dissociative electron attachment to gas-phase TeH(SH) yielding Te(SH)⁻ + H
functional: ωB97M-V//ωB97X-D3(BJ)
remark: not checked against measurements
minimum energy thermochemically required for the reaction at 0 K: 0.55 eV

atomic N adsorbed on aminated monoclinic HfO2(001), with 3.8 bridging NH2 and 3.8 bridging OH per nm², coverage of 0.95 nm⁻²
functional: r2SCAN+rVV10
remark: not checked against measurements; the surface is metastable, as it has a lower form; at best metastable, as a reacted form is lower in r2SCAN+rVV10; a bond of the surface opens
energy of adsorption, negative when adsorption is favorable: -1.57 eV
adsorption energy with respect to 1/2 N2(g): 3.22 eV

hydroxylated α-Al2O3(0001), with 15.3 bridging OH per nm², C atom (in C4H12NSi; bonded to 3 H and C; one of 2 alike) of the adsorbed product of the step O-H* + SiH2(NEt2)2 → O-SiH2(NEt2)* + HNEt2, coverage 0.73 per nm²
functional: PBEsol ΔSCF on r2SCAN+rVV10 geometries
remark: its lab check passed, but had no case like this; the product may have lower forms
C 1s XPS binding energy referred to the vacuum level of the surface before adsorption and calibrated to a single measured peak: 289.37 eV

solid Ta(tBu-amd)2(NtBu)Br, molecular crystal, space group P21/c, 4 formula units per primitive cell, an ordered model of a disordered crystal
functional: PBE0-D4//rev-vdW-DF2
remark: the same calculation in rev-vdW-DF2 missed its lab check on differences between like compounds
ΔE_sub (static, no vibrations): 120.8 kJ/mol
enthalpy of sublimation at 298 K, estimated as the static sublimation energy minus 2RT: 115.8 kJ/mol
D4 London dispersion contribution to the sublimation energy (no vibrations): 133.2 kJ/mol

diamond-cubic germanium, Pb_Ge defect
functional: HSE
remark: this method missed its lab check
sole stable charge state: 0.00 e

an adlayer of C2H5 on Ni(111), 0.85 nm² cell
functional: rev-vdW-DF2
work function of the adsorbate-covered surface at 4.7 per nm²: 3.67 eV
mean atoms-in-molecules (Bader) net charge per adsorbate at 4.7 per square nanometre: -0.31 e
work function of the adsorbate-covered surface at 5.9 per nm²: 3.85 eV
mean atoms-in-molecules (Bader) net charge per adsorbate at 5.9 per square nanometre: -0.26 e
work function of the adsorbate-covered surface at 7.1 per nm²: 3.74 eV
mean atoms-in-molecules (Bader) net charge per adsorbate at 7.1 per square nanometre: -0.26 e

hydroxylated m-ZrO2(-111), bridging OH coverage 4.5 nm⁻², MoCl5 adsorbed on a full inhibitor layer of aniline (bound by aniline + OH* → C6H6N* + H2O; 2.3 per nm²), 1.33 nm² surface unit cell, gas-phase pressure of 10 Pa
functional: transition-state theory on rev-vdW-DF2//r2SCAN+rVV10
remark: not checked against measurements; with estimated vibrations
log10(equilibrium coverage) of the molecularly adsorbed species at 400 °C, as a fraction of sites and with reactions neglected: -2.5

pentatitanium trisilicide in P6_3/mcm, no. 193, Pt_i defect
functional: r²SCAN
remark: not checked against measurements; a lower electronic state may exist
heat of solution of Pt from bulk platinum: 0.19 eV

MoOI4 on Mo(321)
functional: detailed balance with unit sticking on rev-vdW-DF2
remark: this method missed its lab check on binding energies; some starts fell apart, so it may be short-lived
log10 of the rate constant for desorption in s⁻¹ at 200 °C: -71.2
log10 of the rate constant for desorption in s⁻¹ at 300 °C: -55.6
log10 of the rate constant for desorption in s⁻¹ at 400 °C: -44.7

La/Ta co-doped orthorhombic Pbcn HfO2 with 6.25% La and 6.25% Ta on the cation sites, 0 GPa, Hf28La2Ta2O64 quasirandom supercell, single configuration
functional: r²SCAN
remark: not checked against measurements
pseudocubic short-axis length: 4.950 Å
intermediate axis length of the pseudocubic unit cell: 5.239 Å
pseudocubic long-axis length: 5.750 Å

W segregated at the Σ5 (210)[001] symmetric tilt grain boundary in fcc Rh, X_Rh substitutional at the GB, distance to GB plane 3.6 Å, one X atom per 0.81 nm²
functional: r²SCAN
remark: this method missed its lab check
solute binding energy relative to a substitutional site in bulk Rh, negative if bound: 0.09 eV

BN in F-43m, interstitial B, charge +2, spin 1/2, about C3v symmetry
functional: DD-PBE0 on HSE06 geometries
remark: this charge is never the stable one
net unpaired spin on all boron atoms combined: 0.74 electrons
net unpaired spin on all nitrogen atoms combined: 0.26 electrons

Sc + Sr system (two neutral atoms in free space), lowest potential curve found, separated-atom asymptote set to zero
functional: scalar-relativistic CCSD(T)
remark: not checked against measurements
two-body interaction energy at 0.9 Å separation: 209.0 eV
two-body interaction energy at 1 Å separation: 137.8 eV
two-body interaction energy at 1.1 Å separation: 93.17 eV
two-body interaction energy at 1.2 Å separation: 64.07 eV
two-body interaction energy at 1.3 Å separation: 44.40 eV
two-body interaction energy at 1.4 Å separation: 31.09 eV

Y2Pt in Pnma, no. 62, geometry optimized at the r²SCAN level, axis convention b < a < c
functional: r2SCAN+SOC + Boltzmann transport with a constant mean free path
remark: not checked against measurements
orbital contribution to the transverse MR ratio (3-axis avg., B·λ = 100 T·nm): 2.1 %
orbital contribution to the transverse MR ratio (3-axis avg., B·λ = 1000 T·nm): 52 %
longitudinal orbital MR (three-axis average, field × mean free path = 100 T nm): 0.68 %
longitudinal orbital MR (three-axis average, field × mean free path = 1000 T nm): 14 %

CH3CCH on Ru(10-11)
functional: optB88-vdW//rev-vdW-DF2
remark: the same calculation in rev-vdW-DF2 missed its lab check on binding energies
adsorption Gibbs free energy ΔG_ads(T, p) at T = 200 °C and p = 10 Pa, harmonic approximation: -1.86 eV
adsorption Gibbs free energy ΔG_ads(T, p) at T = 300 °C and p = 10 Pa, harmonic approximation: -1.60 eV
adsorption Gibbs free energy ΔG_ads(T, p) at T = 400 °C and p = 10 Pa, harmonic approximation: -1.34 eV

diffusion of the Si vacancy along the Σ5 (310)[001] symmetric tilt grain boundary in fluorite NiSi2
functional: RPBE
remark: not checked against measurements
barrier height for diffusive migration along [001]: 0.98 eV
barrier height for diffusive migration along [1-30]: 0.76 eV
lowest activation energy for migration along the boundary minus that in the bulk: -0.44 eV
migration barrier in the easiest direction minus the bulk's, plus the segregation energy: -0.27 eV